Simulation summary

[r2SCAN+D3(BJ)-ATM] PtRu2 (001) surface (space group Immm), d_slab = 16.5 Å: electronic density of states near the Fermi level (within about 0.2 eV) = 1.282 states/eV per atom
[PBEsol] YSc3InN5 (space group Imm2): bulk elastic modulus = 194 GPa
[r2SCAN] Cu3Al4 (space group C2/m), (100) surface, 17.4 Å film: electronic density of states near the Fermi level (within about 0.2 eV) = 0.328 states/eV per atom
[PBE] V3Ta2CN4 (110) surface (space group I4/mmm), d_slab = 6.3 Å: calculated Eg = 0.0 eV
[r2SCAN] SnSi2 (101) surface (space group I4_1/amd), 4.0 Å film with H-terminated surfaces: ionisation energy = 4.9 eV
[HSE06] ScGa2AlN4 (space group P2/m): calculated Eg = 2.6 eV
[PBEsol] aluminum monoxycarbide (11-20) surface (space group P-6m2), d_slab = 8.7 Å (remark: doubtful: it includes the strain energy of another functional's geometry): surface energy γ = 1.4 J m⁻²
[PBE] W3Mo2, (100) film, about 13 Å thick ({211} on the underlying cubic axes), with Ta for the outermost W: average nearest-neighbor distance ⟨dNN⟩ = 2.703 Å, thickness d from the bottommost to the topmost atom = 11.50 Å, distance from a substituent to the closest unsubstituted atom of the slab = 2.655 Å
[PBE] lutetium dihydride, (111) surface slab, ca. 14 Å thick: cell length a = 3.547 Å, thickness d from the bottommost to the topmost atom = 13.31 Å
[PBEsol] gallium phosphide (space group I-4m2), Al on the Ga site (Al_Ga), doped at 1 in 16, biaxially strained by +2.4% in the (001) plane: energy of substitution = -0.3 eV
[PBE] GaAlO3 (space group R-3), (10-11) surface, 12.2 Å film: ionisation energy = 7.1 eV
[PBEsol] VTaCdO6 (space group Cm): atomic volume = 13 Å^3/atom